Within rev-vdW-DF2, an ordered monolayer of the alcohol C8H18O (R-OH → RO* + H*, R = octyl, H* on a surface anion) on bare (110) surface of RuO$_{2}$ (coverage 2.55 molecules nm⁻², 1 per surface cell) (remark: this kind of calculation missed its lab check; r2SCAN+rVV10's magnetism here may be an artefact; such tilts were far too large; without spin, though the layer may be magnetic) is found to have a tail-group tilt (from surface normal) of 63 °. Within rev-vdW-DF2, an ordered monolayer of the amine C4H11N (R-NH2 → RNH2*, R = butyl) on uncovered β-Mo$_{2}$N (001) surface (coverage 5.54 molecules nm⁻², 1 per surface cell) (remark: this kind of calculation missed its lab check; r2SCAN+rVV10's magnetism here may be an artefact; such tilts were far too large) is found to have a tail-group tilt (from surface normal) of 21 °. Within rev-vdW-DF2, an ordered monolayer of the alcohol C10H5F17O (R-OH → RO* + ½ H2, R = 1H,1H,2H,2H-perfluorodecyl) on bare Rh(111) (2.3 molecules per nm², 1 per cell) (remark: this kind of calculation missed its lab check; such tilts were far too large) is found to have a tail-group tilt (from surface normal) of 55 °. Within rev-vdW-DF2, an ordered monolayer of the carboxylic acid C7H5F9O2 (R-COOH → RCOO* + H*, R = 1H,1H,2H,2H-perfluorohexyl, H* on a surface anion) on bare monoclinic HfO2(001) (3.79 molecules per nm², 1 per cell) (remark: this kind of calculation missed its lab check; such tilts were far too large; includes a rearrangement of the surface) is found to have a tail-group tilt (from surface normal) of 24 °. An ordered monolayer of the carboxylic acid C5H10O2 (R-COOH → RCOO* + H*, R = butyl, H* on a surface anion) on clean wz-ZnO(10-10) surface (coverage 2.98 molecules nm⁻², 1 per surface cell) was studied in rev-vdW-DF2 (remark: this kind of calculation missed its lab check; such tilts were far too large), where its tail-group tilt (from surface normal) equals 62 °. Within rev-vdW-DF2, an ordered monolayer of the thiol C18H38S (R-SH → RS* + ½ H2, R = octadecyl) on clean W(110) single-crystal surface (coverage 4.72 molecules nm⁻², 1 per surface cell) (remark: this kind of calculation missed its lab check; such tilts were far too large) is found to have a tail-group tilt (from surface normal) of 34 °. An ordered monolayer of the carboxylic acid C9H18O2 (R-COOH → RCOO* + H*, R = octyl, H* on a surface anion) on clean monoclinic ZrO$_{2}$(001) (coverage 3.73 molecules nm⁻², 1 per surface cell) was studied in rev-vdW-DF2 (remark: this kind of calculation missed its lab check; such tilts were far too large; includes a rearrangement of the surface), where its tail-group tilt (from surface normal) equals 50 °. An ordered monolayer of the carboxylic acid C7H6O2 (R-COOH → RCOO* + H*, R = phenyl, H* on a surface anion) on bare tetragonal SrTiO3(001), TiO2-ended (coverage 3.3 molecules nm⁻², 1 per surface cell) was studied in rev-vdW-DF2 (remark: this kind of calculation missed its lab check; such tilts were far too large), where its tail-group tilt (from surface normal) equals 39 °.